{"compound": "monoclinic MnFe8Pt3 intermetallic", "space_group": "P2/m, #10", "system": "Au(Pt) center (next to 11 Fe and 1 Mn), 1/6 substitution", "method": "PBEsol", "remark": "not the ground state", "density of states within about 0.4 eV of the Fermi level [states/eV per atom]": 1.149, "spin polarisation near the Fermi level [%]": -24.05, "net spin moment of the cell [μB]": 49.74, "largest spin moment on one atom [μB]": 3.122}
{"compound": "trigonal VMo3Ga2C2 (vanadium molybdenum gallium carbide)", "space_group": "P3m1, #156", "system": "C(Ga)^{×} center (next to 6 Ga and 6 Mo), 32-atom host supercell", "method": "HSE06", "density of states within about 0.4 eV of the Fermi level [states/eV per atom]": 0.412}
{"compound": "rock-salt TiC", "method": "rev-vdW-DF2", "density of states within about 0.4 eV of the Fermi level [states/eV per atom]": 0.159}
{"compound": "NbW3S3Se5", "space_group": "Pm", "method": "mTASK", "density of states within about 0.4 eV of the Fermi level [states/eV per atom]": 0.210}